First-principles data

4H-SiC, Re_C, substitutional site 2a, coordination number 4 with Si ligands, mean bond length at the site 1.89 Å by DD-RSH-CAM => emission width at 300 K (hole capture at charge 0) 0.42 eV